Computed values

When an isolated 1.12 nm thick (10-10) slab of MoP (P-6m2) (8 atomic planes, different top and bottom terminations (top: P), ordered array of 9.7 Cl adatoms per nm² on the upper surface) is calculated with RPBE on rescaled r²SCAN geometries (remark: this method missed its lab check on elements' work functions), the electron work function W, mean of the top and bottom sides is 4.46 eV. We ran rev-vdW-DF2 on an EtCp overlayer on the (110) face of molybdenum (1.75 nm² of surface per periodic cell) and found that its eΦ at an adsorbate coverage of 4.0 per nm² is 3.52 eV and its average net Bader charge on each adsorbate at 4.0 nm^-2 is -1.08 e. We ran rev-vdW-DF2 on an adlayer of C2H4 on Rh(211) (1.07 nm² cell) and found that its eΦ at an adsorbate coverage of 3.7 per nm² is 4.36 eV, its average net Bader charge on each adsorbate at 3.7 nm^-2 is -0.15 e, its eΦ at an adsorbate coverage of 4.7 per nm² is 4.34 eV, its average net Bader charge on each adsorbate at 4.7 nm^-2 is -0.16 e, its eΦ at an adsorbate coverage of 5.6 per nm² is 4.36 eV and its average net Bader charge on each adsorbate at 5.6 nm^-2 is -0.17 e. We ran RPBE//r²SCAN+rVV10 on bare Al(110) following oxygen adsorption, 17.8 × 10¹⁴ cm⁻² O added (simulation cell with a 0.90 nm² cross-section parallel to the surface) (remark: a rebuilt layer, which a real surface needn't reach; r2SCAN+rVV10 missed its lab check on level shifts) and found that its surface work function is 4.06 eV and its work function change upon surface modification is 0.03 eV.